- KRbMg3GeP4 (space group #3), uniaxial strain ε = +1.2% along [001]: HSE06 lowest q = 0 optical phonon frequency ν_opt (minus sign if imaginary) 46.11 cm-1
- BaSrIn (space group #216): AM05 atomic volume 45.8 Å^3/atom
- CaSi3Ge (space group #42): PBEsol E_f -0.12 eV atom⁻¹
- Hg2SeTe (space group I-42d): PBEsol atomic volume 31.6 Å^3/atom
- SrHgSn (space group P63mc), +2% uniaxial strain along [0001]: PBEsol lowest q = 0 optical phonon frequency ν_opt (minus sign if imaginary) 48.54 cm-1
- TaW5Mo2 (space group I4/mmm): r2SCAN DOS near EF (about ±0.2 eV) 0.428 states/eV per atom
- Zn2Cu (space group #129), -3.6% (001) biaxial strain, out-of-plane dimension fixed: r2SCAN (remark: without LO-TO splitting) highest Γ-point phonon frequency 253 cm-1
- SrCoO6Br (space group #149): HSE06 ρ 4.844 g/cm^3, mean nearest-neighbour distance 1.867 angstrom, a-axis length 4.848 angstrom, lattice constant c 5.430 angstrom, ⟨dNN⟩ (Br site, 6-fold coordination) 1.775 angstrom
- TiNbP2 (space group #160): PBEsol direction-averaged ρλ 12.50 10⁻¹⁶ Ω m², ab-plane ρ × λ 14.09 10⁻¹⁶ Ω m², ρλ along the c-axis 10.19 10⁻¹⁶ Ω m², νH 0.275, longitudinal sound velocity vl (polycrystalline) 7.253 km/s, shear sound speed (polycrystalline) 4.038 km/s
- Sc3As2 (space group R-3m): LDA DOS near EF (about ±0.2 eV) 0.821 states/eV per atom
- IrAl5 (space group #47), +0.8% biaxial strain parallel to (010): HSE06 atomic volume 15.2 Å^3/atom
- TaWPd6 (space group Cmmm): PBEsol E_f -0.30 eV atom⁻¹